At the DFT-HSE06 level, MoReS3Se in P3m1 shows a maximum local spin moment of 0.479 μB.
At the rev-vdW-DF2 level, VO<sub>4</sub> in C2/c, #15 shows an atomic volume of 11.7 A^3/atom.
At the DFT-PBEsol level, ordered Ga<sub>0.5</sub>Al<sub>0.5</sub>Sb in P-4m2, #115 (remark: without LO-TO splitting) shows a highest phonon wavenumber at q = 0 (without LO–TO splitting) of 325 cm⁻¹.
According to rev-vdW-DF2, WReS<sub>4</sub> in P-6m2, #187 (external pressure of 3 GPa) has a relative change in volume ΔV/V<sub>0</sub> of -5.587 %.
At the DFT-PBEsol level, PbTaP2Cl in Ima2 shows an atomic volume of 22.3 A^3/atom.
At the DFT-PBE level, In<sub>3</sub>Ga<sub>2</sub>AlP<sub>6</sub> in Cm, #8 shows a crystal density of 4.096 g/cm3, a mean nearest-neighbor separation of 2.433 Å, a cell parameter a of 15.02 Å, a unit-cell edge length b of 4.039 Å, a unit-cell parameter c of 9.674 Å and a conventional-cell β of 105.8 deg.
At the DFT-PBEsol level, potassium gadolinium cobalt oxide (KGdCo2O6) in P4/mmm, no. 123 shows a crystal density of 6.500 g/cm3, a mean nearest-neighbor separation of 2.006 Å, a cell parameter a of 5.393 Å, a unit-cell parameter c of 3.603 Å and an average Gd-site bond length (12 nearest neighbors) of 2.559 Å.
At the DFT-PBE level, Cs2LaYZn2Te6 in C2/m, no. 12 shows a smallest first-neighbour distance of zinc of 2.661 Å and a first-shell Zn bond distance (max.) of 2.798 Å.